Calculated properties

Compound	Symmetry	expt.	Theory	Density [g/cm³]	Energy above competing phases [meV/atom]	Cohesive energy [eV/atom]	States at Fermi level [per eV per atom]
Fe2SnS4	Cmmm	Fe2SnS4 (tetragonal): density = 4.32 g/cm³ (calculated from lattice parameters)	DFT-r2SCAN	4.08	47	3.97	0.20